Computed values

Compound, System, Functional, Remark, Flat-lying to heaped or upright conversion energy [eV]
a 3-atom Co cluster on β-Si3N4(10-10) with 4.5 NH2 and 4.5 NH per nm², unreacted with the surface, r²SCAN+rVV10, this method missed its lab check; may include a change of the surface itself; an atom lies within the surface; the flat form isn't level, 0.34
"a 4-atom In cluster on TiN(111), with a full layer of NH in the places of the next N", unreacted with the surface, r²SCAN+rVV10, this method missed its lab check; an idealized termination, -0.12
Bi_3 cluster on clean Si-Co-Si-trilayer-terminated CoSi₂(111), without surface reaction, RPBE, "the same calculation in r2SCAN+rVV10 missed its lab check; a larger cell may hold a lower, longer shape", 1.88
"a 6-atom Zn cluster on Ru(0001), with a full layer of H in fcc hollows", unreacted with the surface, RPBE, "the same calculation in r2SCAN+rVV10 missed its lab check; a larger cell may hold a lower, longer shape; rests on an intact structure that is metastable against reacting with the surface", 0.06
adsorbed nickel cluster of 5 atoms on single-layer MoTe₂, without surface reaction, DFT-PBEsol, the same calculation in r2SCAN+rVV10 missed its lab check; an atom lies within the surface; rests on an intact structure that is metastable against reacting with the surface; the flat form isn't level, -0.57
supported Pt_4 cluster on the θ-TaN(0001) surface with a complete NH layer in the next N positions, without surface reaction, r²SCAN+rVV10, "this method missed its lab check; a lower flat form between the capping groups may have been missed; a larger cell may hold a lower, longer shape; rests on an intact structure that is metastable against reacting with the surface; the program warned about an electronic state; the slab's magnetism may be an artefact; an idealized termination", -1.34
Zn_5/CH₃–Si(111) (one CH₃ on each top-layer Si atom), without surface reaction, rev-vdW-DF2, the same calculation in r2SCAN+rVV10 missed its lab check, -0.27
Fe5 adsorbed on clean wurtzite ZnO(10-10), without surface reaction, r²SCAN+rVV10, this method missed its lab check, 0.35
Sn_5 cluster on the clean TaC(100) surface, without surface reaction, r²SCAN+rVV10, "this method missed its lab check; a larger cell may hold a lower, longer shape", 0.63